Computed values

Fe2CoNi (Pmmm), (110) surface, 8.2 Å film by DFT (PBEsol) -> near-Fermi-level density of states (DOS, window half-width ≈ 0.2 eV) 1.141 states/eV per atom, DOS spin polarization near E$_F$ -70.85 %, largest atomic spin magnetic moment 2.833 μB
(110) CeHfN2 surface (P4/mmm), 9.5 Å thick by DFT (PBEsol) -> near-Fermi-level density of states (DOS, window half-width ≈ 0.2 eV) 0.870 states/eV per atom
Ru2Ni (P-3m1), (11-20) surface, 5.3 Å film by DFT (PBE) -> near-Fermi-level density of states (DOS, window half-width ≈ 0.2 eV) 1.442 states/eV per atom
1H-CaAlSi (P-6m2), (11-20) surface, 8.4 Å film by DFT (PBEsol) -> near-Fermi-level density of states (DOS, window half-width ≈ 0.2 eV) 0.548 states/eV per atom
α-titanium(0001) surface, t$_{film}$ = 11.5 Å by DFT-LDA -> near-Fermi-level density of states (DOS, window half-width ≈ 0.2 eV) 1.365 states/eV per atom
rock salt thorium nitride by DFT (PBEsol) -> near-Fermi-level density of states (DOS, window half-width ≈ 0.2 eV) 0.471 states/eV per atom, Fermi-surface average of v$_F$ 7.290 10⁵ m/s
hexagonal tantalum diboride(11-20) surface, t$_{film}$ = 9.3 Å by rSCAN -> near-Fermi-level density of states (DOS, window half-width ≈ 0.2 eV) 0.266 states/eV per atom
Mo (Im-3m), (110) surface, 13.4 Å film by DFT-LDA -> near-Fermi-level density of states (DOS, window half-width ≈ 0.2 eV) 0.788 states/eV per atom